Calculated properties

At the PBEsol ΔSCF on r2SCAN+rVV10 geometries level, a surface Co atom (bonded to 9 Co, and to I of the adsorbate; level with the adsorbate-free surface's top heavy atom; one of 6 alike) beside reacted SiH2I2 (split into SiH (on Co), H (on Co) and 2 × I (on Co)) on pristine Co(0001) (at a coverage of 1.19/nm²) (remark: its lab check passed, but had no case like this; other products may be lower; about the mean of a spin-split line) shows a core-level Co 2p3/2 binding-energy shift (relative to the substrate's own line) of -0.17 eV.